First-principles data

r²SCAN predicts that Ge_As at the perfect screw dislocation in GaAs (F-43m) (Burgers vector 1/2⟨110⟩, line along ⟨110⟩, core structure: glide set, reconstructed with a double period, one defect per 16.0 Å of line) has a Ge nearest-neighbour distance at the dislocation core (q = -1) of 2.40 angstrom, a Loewdin partial charge of the germanium atom at the dislocation core, for overall defect charge -1 of -0.02 e, a distance from the dislocation core center to the most stable site, q = -1 of 0.7 angstrom and a ΔV/V (Voronoi) of its most favorable site in the clean core (q = -1) of 5.6 %.